DFT results

| Compound | Symmetry | Case | Functional | Remark | Result |
|---|---|---|---|---|---|
| fcc copper | - | - | r2SCAN meta-GGA | - | N(E) within ~0.2 eV of EF 0.284 states/eV per atom; mean Fermi speed 11.50 10⁵ m/s |
| cubic Cd4SeS3 | Pm-3m | - | PBE+SOC | doubtful | N(E) within ~0.2 eV of EF 0.052 states/eV per atom |
| RuRhAl2 | Fm-3m | - | MS2 | - | N(E) within ~0.2 eV of EF 0.252 states/eV per atom; mean Fermi speed 9.025 10⁵ m/s |
| hexagonal BiCu2Sb | P-6m2 | -3% equibiaxial strain in (0001) | r2SCAN meta-GGA | - | N(E) within ~0.2 eV of EF 0.393 states/eV per atom; mean Fermi speed 8.499 10⁵ m/s |
| rhombohedral cadmium silicon diarsenide | R3m | +2.4% biaxial (0001) strain at constant perpendicular cell length | SCAN | - | N(E) within ~0.2 eV of EF 0.233 states/eV per atom |
| Pb2Zr2P3Cl3 | P-6m2 | on the lattice of Pb2Ti2P3Cl3 | r²SCAN+SOC | - | N(E) within ~0.2 eV of EF 0.417 states/eV per atom |
| hexagonal AgPt | P-6m2 | +1.5% [0001] uniaxial strain | AM05 | - | N(E) within ~0.2 eV of EF 0.387 states/eV per atom; mean Fermi speed 8.804 10⁵ m/s; strain energy per atom 2.429 meV atom⁻¹; uniaxial stress (+ tensile, − compressive) 3.631 GPa |
| tetragonal Mn2CaPAs | I4mm | - | PW91 | - | N(E) within ~0.2 eV of EF 0.569 states/eV per atom; degree of spin polarisation around EF -24.96 %; max. atomic spin moment ms 1.522 μ_B |
| hexagonal tantalum(IV) selenide | P6_3/mmc | under 4 GPa | optB88-vdW | - | N(E) within ~0.2 eV of EF 0.829 states/eV per atom |
| tetragonal Pt2Co2Fe | I4/mmm | - | DFT (PBE) | - | N(E) within ~0.2 eV of EF 0.911 states/eV per atom; degree of spin polarisation around EF -54.98 %; max. atomic spin moment ms 2.739 μ_B |
| EuZn2Ge2 | P4/nmm | - | DFT (PBEsol) | doubtful | N(E) within ~0.2 eV of EF 0.465 states/eV per atom; degree of spin polarisation around EF 54.34 % |
| cubic Cu4YLi | F-43m | -1.5% [110] uniaxial strain | r2SCAN meta-GGA | - | N(E) within ~0.2 eV of EF 0.577 states/eV per atom |